First-principles data

rearranged form of amorphous Si3N4 with NH2 and NH, one impact of a neutral 25 eV Cl atom, incident along the normal, on a line that passes 1.12 Å from N 4.2 Å below the top and 0.41 Å from Si 5.2 Å below the top, slab at 0 K, depths below the host's highest atom, negative above it / r2SCAN molecular dynamics (remark: one trajectory, not a mean; a learned potential made the glass) / kinetic energy carried by the projectile 524.3 fs into the trajectory 0.15 eV
hydroxylated monoclinic HfO2(001), with 7.6 bridging OH per nm², after adding 7.6 HF per nm², one impact of a neutral 25 eV Ar atom, incidence along the surface normal, impact parameter 1.80 Å with respect to H at height 0.1 Å and 0.96 Å with respect to F at depth 0.9 Å, surface temperature 0 K, depth counted downward from the top host atom / r2SCAN molecular dynamics (remark: the total energy wasn't well conserved; one trajectory, not a mean) / kinetic energy carried by the projectile 1.2 fs into the trajectory 25.05 eV / kinetic energy carried by the projectile 7.1 fs into the trajectory 24.94 eV / kinetic energy carried by the projectile 13 fs into the trajectory 23.98 eV / kinetic energy carried by the projectile 19 fs into the trajectory 19.26 eV / kinetic energy carried by the projectile 22.8 fs into the trajectory 13.45 eV / kinetic energy carried by the projectile 27.1 fs into the trajectory 8.21 eV
clean MgO(100) surface, one impact of a neutral 5 eV H atom, 0° (normal) incidence, 1.09 Å from O and 1.11 Å from Mg, both at zero depth, 0 K, depth below the topmost host atom, negative for positions above it / r2SCAN molecular dynamics (remark: the total energy wasn't well conserved; one trajectory, not a mean) / kinetic energy carried by the projectile 0.3 fs into the trajectory 5.05 eV / kinetic energy carried by the projectile 2.3 fs into the trajectory 5.13 eV / kinetic energy carried by the projectile 4.3 fs into the trajectory 5.21 eV / kinetic energy carried by the projectile 6.3 fs into the trajectory 4.83 eV / kinetic energy carried by the projectile 8.6 fs into the trajectory 3.01 eV / kinetic energy carried by the projectile 11.4 fs into the trajectory 1.45 eV
(110) face of tungsten, initially clean, with 14.2 F per nm² added, one impact of a neutral 15 eV Ar atom, impact along the surface normal, b = 1.68 Å relative to F 1.6 Å above the top and b = 1.37 Å relative to F 1.3 Å above the top, slab at 0 K, depths from the host's highest atom, sign negative above it / r2SCAN molecular dynamics (remark: one trajectory, not a mean) / kinetic energy carried by the projectile 71.4 fs into the trajectory 2.51 eV / kinetic energy carried by the projectile 87 fs into the trajectory 4.06 eV / kinetic energy carried by the projectile 101.1 fs into the trajectory 4.76 eV / kinetic energy carried by the projectile 114.6 fs into the trajectory 4.91 eV / kinetic energy carried by the projectile 127.9 fs into the trajectory 4.91 eV
amorphous SiO$_{2}$ with 4.1 nm⁻² Si-CH$_{3}$, one impact of a neutral 25 eV Xe atom, θ = 0°, aim point 0.1 Å from the topmost Si atom, impact parameters 1.28 Å to H at 1.7 Å above the top and 1.40 Å to C at 0.8 Å above the top, T = 0 K, depth positive below the host's topmost atom and negative above / r2SCAN molecular dynamics (remark: the total energy wasn't well conserved; one trajectory, not a mean; a learned potential made the glass) / kinetic energy carried by the projectile 1.3 fs into the trajectory 25.01 eV / kinetic energy carried by the projectile 11.8 fs into the trajectory 24.94 eV / kinetic energy carried by the projectile 22.3 fs into the trajectory 24.49 eV / kinetic energy carried by the projectile 32.8 fs into the trajectory 23.11 eV / kinetic energy carried by the projectile 44.8 fs into the trajectory 20.29 eV / kinetic energy carried by the projectile 56.8 fs into the trajectory 15.02 eV
clean Cu(111), one impact of a neutral 50 eV Ar atom, target at 0 K, bombarded at 55° to the normal, line of incidence 1.03 and 1.82 Å from two Cu atoms in the top surface plane, depth zero at the highest host atom, negative on the vacuum side / r2SCAN molecular dynamics (remark: one trajectory, not a mean) / kinetic energy carried by the projectile 26.1 fs into the trajectory 46.48 eV / kinetic energy carried by the projectile 30.6 fs into the trajectory 36.41 eV / kinetic energy carried by the projectile 31.6 fs into the trajectory 33.94 eV / kinetic energy carried by the projectile 45.8 fs into the trajectory 32.78 eV / kinetic energy carried by the projectile 66 fs into the trajectory 35.74 eV / kinetic energy carried by the projectile 80.8 fs into the trajectory 36.18 eV
Cl/Ge(100)-(2×1) (two Cl per dimer, one on each atom), one impact of a neutral 25 eV Ar atom, normal incidence, aimed 0.1 Å from the highest atom (Cl), path passing 0.10 Å from Cl 2.0 Å above the top and 0.69 Å from Ge at the top, slab at 0 K, depth below the host's highest atom (negative above) / r2SCAN molecular dynamics (remark: one trajectory, not a mean) / kinetic energy carried by the projectile 1.2 fs into the trajectory 25.01 eV / kinetic energy carried by the projectile 7.1 fs into the trajectory 24.94 eV / kinetic energy carried by the projectile 13 fs into the trajectory 23.96 eV / kinetic energy carried by the projectile 19.3 fs into the trajectory 17.63 eV / kinetic energy carried by the projectile 25.9 fs into the trajectory 4.03 eV / kinetic energy carried by the projectile 40.2 fs into the trajectory 0.56 eV
bare Si(100), with buckled dimers (p(2×2)), one impact of a neutral 50 eV Ne atom, incident along the normal, on a line that passes 1.79 Å from Si at the top and 0.84 Å from Si 1.4 Å below the top, slab at 0 K, depths below the host's highest atom, negative above it / r2SCAN molecular dynamics (remark: one trajectory, not a mean) / kinetic energy carried by the projectile 17.9 fs into the trajectory 32.39 eV / kinetic energy carried by the projectile 19.4 fs into the trajectory 30.32 eV / kinetic energy carried by the projectile 47.3 fs into the trajectory 15.64 eV / kinetic energy carried by the projectile 101.3 fs into the trajectory 0.89 eV / kinetic energy carried by the projectile 299.3 fs into the trajectory 0.25 eV / kinetic energy carried by the projectile 542.3 fs into the trajectory 0.06 eV